Computed values

| Crystal | System | Theory | Remark | Result |
|---|---|---|---|---|
| a-Al2O3 slab with 7.2 surface OH per nm² | reaction O-H* + MoCl5 → O-MoCl4* + HCl at a full inhibitor layer of phenol (bound by phenol + OH* → C6H5O* + H2O; 3.6 per nm²), supercell area of 1.11 nm² | r²SCAN+rVV10 | not checked against measurements; one patch of a glass that a learned potential made; the slab has a lower form | reaction energy with the products still adsorbed, referenced to the separated reactants 1.37 eV; reaction energy from the separated reactants to the separated products -0.13 eV |
| H/Ge(100)-(2×1) with H-Ge-Ge-H dimers | etch step (*Ge)GeF3 + HF(g) + H2O(g) → *GeH + GeF4(g) + H2O(g) (HF breaking the last Ge-Ge back bond, with H2O as the proton's relay; once the site has reacted with 2 HF), in-plane cell area of 1.28 nm² | HSE06-D3(BJ)//r²SCAN+rVV10 with a ωB97M-V cluster correction | not checked against measurements; may include the relief of strain in an etched pit | reaction energy from separated reactants to separated products 0.44 eV; relative energy of the adsorbed product state (separated reactants = 0) 0.27 eV; energy required to desorb both gaseous products 0.18 eV |
| the reaction (EtCp)* + O* → cyclo[C(CHCH3)CHCHCHCH]* + OH* on Mo(110) | - | rev-vdW-DF2 | not checked against measurements | reaction energy for separately adsorbed reactants and products 0.46 eV |
| transfer of one hydrogen atom from adsorbed CH2CH to the Mo/N-terminated β-Mo2N(001) surface to leave adsorbed CH2C | - | r²SCAN+rVV10//rev-vdW-DF2 | not checked against measurements | reaction energy for separately adsorbed reactants and products -0.56 eV |
| loss of H from the side group of cyclo[C(C(CH)(CH3))CCHC(CH3)(O)CHCH]* to the surface, giving cyclo[C(C(C)(CH3))CCHC(CH3)(O)CHCH]* + H*, on Ru(10-11) | - | RPBE//rev-vdW-DF2 | not checked against measurements | reaction energy for separately adsorbed reactants and products -0.05 eV |
| a-SiO2 slab with 4.1 surface OH per nm² | reaction O-H* + WCl5 → O-WCl4* + HCl at a full inhibitor layer of acetic acid (bound by AcOH + OH* → C2H3O2* + H2O; 3.4 per nm²), less one molecule per cell,, supercell area of 1.45 nm² | rev-vdW-DF2//r²SCAN+rVV10 | not checked against measurements; one patch of a glass that a learned potential made; the slab has a lower form | reaction energy from the separated reactants to the separated products 0.02 eV |
| organosilicate glass (SiCOH) with CH3/Si = 2/3 (Si27C18O45H54 model) | reaction Si-O + CH3OH → Si-OCH3 + H-O of one molecule with one Si-O bond, site selected as typical, Si–O distance 1.62 Å, first shell of 3 O and 1 C for the attacked Si and 2 Si for the leaving O, Si–O–Si = 150° | r²SCAN+rVV10 | this method missed its lab check on reaction energies; the glass is a bond-switching model | reaction energy ΔE referenced to the isolated molecule and the bare glass, negative if favorable 0.16 eV |
| hydroxylated tetragonal SrTiO3(001), SrO-ended, with 3.3 OH that bridge two Sr and 3.3 lattice OH per nm² | etch step HBr(g) → Br (on 2 Sr) + H (on 1 O) (HBr splitting its H-Br bond, starting over Sr and O), 1.21 nm² cell | ωB97M-V//r²SCAN+rVV10 | not checked against measurements; the surface is metastable, as it has a lower form | ΔE_rxn (separated reactants → product) -2.23 eV; net energy change ΔE from infinitely separated reactants to the lowest-energy product structure found for the same dissociation (whether or not bonded as in the equation) -2.31 eV |